Computed values

compound & space group & case & functional & result \\
\hline
rubidium copper gold chloride Rb$_2$CuAuCl$_6$ & I4/mmm & (100) facet, 14.0 Å film & PET-OMat-S (machine-learned potential) & surface energy γ 0.1 J/m^2 \\
ScMnSi & - & (100) film, about 8 Å thick (on the ordered crystal's own axes) & SOGGA & E$_{vac}$ − E$_F$ 3.9 eV \\
Mg$_3$Rh$_3$In intermetallic & R$\bar{3}$m & neutral In antisite on the Mg site, 28-atom cell & r2SCAN & mean radial displacement of the defect's first coordination shell (positive outward) 0.001 angstrom; largest host-atom relaxation distance 0.051 angstrom \\
strontium copper rhodium antimonide SrCuRhSb$_2$ & P4/nmm & (100) facet, 6.8 Å film & PBEsol & calculated bandgap 0.0 eV \\